First-principles data

compound	symmetry	method	incompressibility [GPa]
Ga₂ZnY₉	#65	r2SCAN meta-GGA	48